DFT results

In5Al3P5As3 (space group P3m1) was studied in PET-OMAD-S (machine-learned potential), where its average lattice thermal conductivity at 300 K equals 16.48 W/m·K, its κ_lat ⊥ c at 300 K equals 19.68 W/m·K, its c-axis lattice thermal conductivity at 300 K equals 10.07 W/m·K and its average lattice thermal conductivity of the isotopically pure crystal at 300 K equals 16.51 W/m·K.
AlGaN2 (space group P3m1, no. 156) (1/1 SL) was studied in PBEsol, where its average lattice thermal conductivity at 300 K equals 175.9 W/m·K, its κ_lat ⊥ c at 300 K equals 200.9 W/m·K, its c-axis lattice thermal conductivity at 300 K equals 125.8 W/m·K and its average lattice thermal conductivity of the isotopically pure crystal at 300 K equals 189.0 W/m·K.